* gaseous Ni(NMe2)2, name: bis(dimethylamido)nickel: binary-encounter-Bethe (BEB) theory on Hartree-Fock orbitals with an ωB97M-V threshold (remark: not checked against measurements; its ionization threshold is unsure; Hartree-Fock's electronic state may differ from DFT's; a ground state's spin is unsure) maximum total ionisation cross section by electron impact 18.4 Å², peak position of the electron-impact ionization cross section 80 eV
* the gas-phase reaction Pt(PMe3)3 → Pt(PMe3)2 + PMe3: a collision-limit estimate on ωB97M-V//PBE0-D3(BJ) (remark: not checked against measurements) log10 of the upper-bound first-order rate constant (s⁻¹) in the high-pressure limit at 200 °C 6.9, log10 of the upper-bound first-order rate constant (s⁻¹) in the high-pressure limit at 300 °C 8.9, log10 of the upper-bound first-order rate constant (s⁻¹) in the high-pressure limit at 400 °C 10.3
* unimolecular decomposition of IO2(g) to IO(g) and O(g): ωB97M-V//ωB97X-D3(BJ) (remark: not checked against measurements) energy required to break the bond at T = 0 K 2.21 eV
* β-Si3N4(0001) with 6.0 OH and 6.0 NH per nm², surface N atom (bonded to 2 H and 2 Si; donating 2 H bonds to O; 1.3 Å below the adsorbate-free surface's top heavy atom) beside intact adsorbed HfCl4, coverage 0.67 per nm²: r2SCAN+rVV10 (remark: the surface is metastable, as it has a lower form; a bond of the surface opens) bonded N–H distance 1.03 Å, bonded N–Si distance 1.84 Å, shortest H···O distance as hydrogen-bond donor 1.87 Å
* clean RuAl(110), S atom (bonded to C, and to Ru and Al of the surface) of intact adsorbed COS, adsorbed at an areal density of 1.00/nm²: RPBE ΔSCF on r2SCAN+rVV10 geometries (remark: not checked against measurements; at best metastable, as a reacted form is lower) S 2p3/2 binding energy shift relative to S bonded to C in gas-phase COS (work function of the adsorbate-free surface added) -4.25 eV
* reaction cyclo[CCCHCHCH]* → CHCHCHCC* on Mo/N-terminated β-Mo2N(001): optB88-vdW//rev-vdW-DF2 (remark: the same calculation in rev-vdW-DF2 missed its lab check) activation energy from the adsorbed reactant 1.29 eV
* SiHI3 adsorbed on the silicon-terminated (021) face of the C49 polymorph of TiSi2 (a axis shortest, b axis longest): rev-vdW-DF2 (remark: this method missed its lab check) E_ads (negative if bound) -0.66 eV, formation energy (gas-phase references: HI, SiH4, H2) -2.67 eV
* amorphous TiO2 film surface with an areal OH density of 4.1/nm², bis(ethylcyclopentadienyl)ruthenium adsorbed on a full inhibitor layer of pyridine (bound by pyridine + H* → C5H6N*; 1.4 per nm²), 1.46 nm² of surface per supercell: HSE06-D3(BJ)//r2SCAN+rVV10 (remark: not checked against measurements; one patch of a glass that a learned potential made; the reference layer relaxed to a lower form) non-dissociative adsorption energy (negative if bound) -1.13 eV
* one tantalum atom on an unsupported 1H-MoTe2 monolayer with a pair of tellurium vacancies stacked directly above one another in the two faces, adsorption geometry, 61-atom sheet under periodic boundary conditions: r2SCAN+rVV10 HOMO level, with the atom-side vacuum level as zero -4.56 eV, E_LUMO vs. vacuum level on the side with the atom -3.94 eV
* binding of the C6H4NO2⁻ anion to [Ni(H2O)6]²⁺ yielding [Ni(C6H4NO2)(H2O)4]⁺ + 2 H2O in water, ligand, in any protonation state: picolinate: r2SCAN-D4/SMD//B3LYP-D4 with 12 explicit outer waters (remark: the same calculation in ωB97M-V/SMD missed its lab check; the method's mean absolute error on like measurements is 1.9 log units) log10 of the stability constant at 25 °C 10.1
* solution-phase reaction HF + SiF3(SiH3) → SiF4 + SiH4 (solvent: water), 1 M undissociated species in pure water, implicit solvent only: r2SCAN-D4/SMD//B3LYP-D4 (remark: checked against only a few measurements; the continuum hydrates HF too weakly) reaction free energy at 25 °C -132.9 kJ mol⁻¹
* O_i in a-In-Ga-Zn-O (In:Ga:Zn = 4:2:3), local structure when q = 0: peroxide unit, one O bound to Ga/Zn at 1.92/2.08 Å, the other to Zn/Zn at 1.94/1.99 Å: r2SCAN (remark: a learned potential made the glass; not checked against measurements, and a related check on crystals missed; one site in one model) transition level ε(0/-2) measured from the VBM 0.52 eV